Computed values

Compound	Symmetry	System	Method	Remark	γ_surf [J m-2]
rhombohedral ZnO (zinc oxide)	R3m	(11-20) slab, 4.8 Å slab	Tersoff (force field)	-	0.65
SrNiTeO6	P312	(11-20) surface, 10.0 Å film	SCAN+rVV10	doubtful: it includes the strain energy of another functional's geometry	1.63
In5Sn	R32	(10-10) surface, 9.9 Å film	HSEsol	doubtful: it includes the strain energy of another functional's geometry	0.39
rhombohedral ScKSe2 (11-20) surface	R-3m	3.9 Å slab	PET-MAD-S 1.6 (machine-learned potential)	-	0.40
orthorhombic Zn8Pt2Mn (001) surface	Immm	10.5 Å slab	SOGGA	not the ground state; doubtful: it includes the strain energy of another functional's geometry	1.78
orthorhombic Cu9Ag (110) surface	Pmmm	8.3 Å slab	EAM (force field)	-	1.16
B3PAsSb	Cm	(010) surface, 8.5 Å film	LDA	doubtful: it includes the strain energy of another functional's geometry	1.69
hexagonal Ni2Si (dinickel silicide)	P-62m	(10-10) slab, 16.6 Å slab	HSE03	doubtful: it includes the strain energy of another functional's geometry	2.24
ScAuIn	P-6m2	(11-20) surface, 7.0 Å film	r2SCAN+SOC	doubtful: it includes the strain energy of another functional's geometry	1.26
hexagonal BaGeAs (11-20) surface	P-6m2	9.2 Å slab	PBEsol	-	0.42
BaCaAu2As2	P-3m1	(11-20) surface, 4.5 Å film	HSEsol+SOC	doubtful: it includes the strain energy of another functional's geometry	0.88
tetragonal AgNa2AsS4 (100) surface	I-4	10.5 Å slab	LDA	doubtful: it includes the strain energy of another functional's geometry	0.25
Zr3Ag5	P4/mmm	(110) surface, 9.4 Å film	HSE06	doubtful: it includes the strain energy of another functional's geometry	1.26
monoclinic Pd2Pt3Ba8 (110) surface	C2/m	22.9 Å slab	PET-OMAD-S (machine-learned potential)	-	0.34
Mn3Co7	P4/mmm	(101) surface, 4.8 Å film	MEAM (force field)	not the ground state	1.90
tetragonal AlPt2Co3 (101) surface	P4/mmm	10.4 Å slab	PBEsol	-	2.37